## scission of SiH₃CH₃* into CH₃* and SiH₃* on Si-terminated MoSi₂ (112) in its tetragonal form, precovered with 6.5 Br atoms per nm², surface cell area 1.24 nm²
harmonic transition-state theory on rev-vdW-DF2 results
remark: this method missed its lab check on clean surfaces' barriers; the surface itself rearranges; the layer has a lower arrangement that the search missed; the layer rearranges into a higher form than its reference, and a lower one may exist
log10(k1/s⁻¹), forward step, T = 200 °C: -14.3
log10(k1/s⁻¹), forward step, T = 300 °C: -10.0
log10(k1/s⁻¹), forward step, T = 400 °C: -6.9

## amorphous gallium-zinc oxide (1:5 Ga:Zn), Ga atom (bonded to 4 O; 3.04 Å from the defect) at an O vacancy holding one H (charge -1; as H on metal; the missing O was bonded to 4 Zn; nearest metals Zn at 1.6 Å, Zn at 1.8 Å, Zn at 1.8 Å, Zn at 2.5 Å and Zn at 3.4 Å)
HSE06 on r2SCAN geometries results
remark: such values missed their lab check; a learned potential made the glass; metals trap two of the electrons, and in HSE06 such forms are almost never as stable as charge +1
C_Q (e²qQ/h) of ⁷¹Ga: 18.7 MHz